Computed values

- orthorhombic Bi4Pb4Sr3BaS2 (space group Amm2): SevenNet-l3i5 (machine-learned potential) minimum optical phonon frequency ω_min at the Γ point (imaginary modes negative) -51.26 cm-1
- orthorhombic Al7CoTa2Ti2 (space group Imm2), -1.5% biaxial strain in the (001) plane, other dimensions held: r2SCAN meta-GGA mean density of states in a window of roughly ±0.4 eV centred on EF 0.474 states/eV per atom, spin polarization ratio near the Fermi energy -6.49 %, largest atomic spin magnetic moment 1.264 Bohr magnetons
- Sr2ZnGeN (space group P21/m): rev-vdW-DF2 (remark: doubtful: it includes the strain energy of another functional's geometry) E_f -0.63 eV/atom
- tetragonal TaScBa2O6 (space group P4/mmm): r2SCAN meta-GGA (remark: doubtful) reciprocal of the direction-averaged inverse hole effective mass 1.663 m0
- D019 SnTi3 (space group P63/mmc), -0.75% uniaxial strain along [0001]: v2-sregTM (remark: doubtful: the average over energy may be far from the value at the Fermi level itself, and can even change the other way) mean density of states in a window of roughly ±0.2 eV centred on EF 1.073 states/eV per atom
- monoclinic TiTeSe2 (space group Pm), +2.4% uniaxial strain along [100]: mBEEF calculated electronic band gap 0.00 eV
- SrV10O15 (space group Cmce), +2% uniaxial strain along [010]: DFT (PBEsol) (remark: without LO-TO splitting) highest Γ-point phonon frequency 717 cm-1
- RuNi4Al5 (space group P4/mmm), +1.5% uniaxial strain along [001], other dimensions held: OFR2 mean density of states in a window of roughly ±0.2 eV centred on EF 0.454 states/eV per atom
- alpha-Bi2O3 (space group P21/c), +2% uniaxial strain along [100]: SevenNet-l3i5 (machine-learned potential) elastic strain energy 1.088 meV per atom, uniaxial stress (tension positive) 1.011 GPa
- orthorhombic TiCdCu2Se4 (space group Amm2): HSE06 hybrid DFT calculated electronic band gap 0.62 eV
- hexagonal BaAs (space group P63/mmc): r2SCAN meta-GGA E_f -1.19 eV/atom
- tetragonal PtCo3Mn4 (space group P4/mmm): DFT-LDA atomic volume 11.5 Å³ per atom
- Mo2S2SeTe (space group P3m1): DFT-LDA calculated electronic band gap 0.51 eV
- tetragonal Zn2IrY3 (space group P4/mmm): DFT (PBEsol) atomic volume 21.0 Å³ per atom
- rhombohedral Cd4HgSe2Te3 (space group R3m): MACE-MPA-0+D3(BJ) (machine-learned potential) atomic volume 32.7 Å³ per atom
- Ag2AlGaSSe3 (space group P1): r2SCAN meta-GGA E_f -0.67 eV/atom
- rock-salt TaC, +1.6% uniaxial strain along [110], other dimensions held: HSE06 hybrid DFT mean density of states in a window of roughly ±0.2 eV centred on EF 0.255 states/eV per atom, average band velocity magnitude at EF 11.76 10⁵ m/s, elastic strain energy 5.440 meV per atom, uniaxial stress (tension positive) 9.781 GPa
- orthorhombic RhLi2Cs2O4 (space group Immm), +3% biaxial strain in the (001) plane: r2SCAN meta-GGA first-shell Cs bond distance (max.) 3.701 angstrom, out-of-plane strain normal to (001) -1.533 %
- SrCu2GeO4 (space group I-42m): SevenNet-l3i5 (machine-learned potential) atomic volume 12.9 Å³ per atom
- trigonal Rh2YMgGe2 (space group P-3m1): r2SCAN meta-GGA lattice parameter a 4.249 angstrom, cell length c 6.692 angstrom, crystal density 7.369 g/cm³, average nearest-neighbor distance 2.629 angstrom
- rhombohedral Fe2S3 (space group R-3): DFT-LDA magnetization M 0.11 μB per atom
- monoclinic Hg4ZnMgS2Se4 (space group Cm), on the lattice of ZnCdHg4S2Se4: HSE06 hybrid DFT calculated electronic band gap 0.97 eV
- Pb3Cd2Se5 (space group R-3m): DFT (PBEsol) E_f -0.51 eV/atom
- ZrSe3, sheet, +1.2% biaxial strain in its plane: DFT (PBEsol) E_vac − E_CBM 4.94 eV
- Cs2NpI6 (space group Fm-3m): r2SCAN meta-GGA (remark: doubtful) electron band mass 2.68 m0
- orthorhombic SbGaO3 (space group Pnma): LAK calculated electronic band gap 2.67 eV
- cubic Ru3Ti (space group Pm-3m): HSE06 hybrid DFT atomic volume 13.8 Å³ per atom
- rhombohedral LaLuAsBi (space group R3m): MACE-MPA-0 (machine-learned potential) Voigt–Reuss–Hill shear modulus 34.09 GPa, polycrystalline Young's modulus (Hill) 86.11 GPa, elastic modulus C11 100.8 GPa, elastic modulus C12 35.14 GPa, elastic modulus C13 44.97 GPa, elastic modulus C33 92.95 GPa
- tetragonal CuAgTa (space group P4/nmm), -1.5% uniaxial strain along [100]: r2SCAN meta-GGA cell length c 12.26 angstrom, crystal density 12.46 g/cm³, average nearest-neighbor distance 2.738 angstrom, shortest Ta nearest-neighbour distance 2.743 angstrom, first-shell Ta bond distance (max.) 3.016 angstrom, mean lateral strain ε_lat 0.496 %
- cubic CmO2 (space group Fm-3m), -1% biaxial strain in the (111) plane: EV93 largest atomic spin magnetic moment 6.286 Bohr magnetons
- Sc5MnPd4 (space group P4/mmm), spins ferromagnetic: DFT (PBEsol) atomic volume 17.0 Å³ per atom
- tetragonal In2CaTe4 (space group I422): PET-OMat-S (machine-learned potential) Voigt–Reuss–Hill shear modulus 8.59 GPa, polycrystalline Young's modulus (Hill) 23.01 GPa, elastic modulus C11 27.44 GPa, elastic modulus C12 25.31 GPa, elastic modulus C13 11.83 GPa, elastic modulus C33 66.78 GPa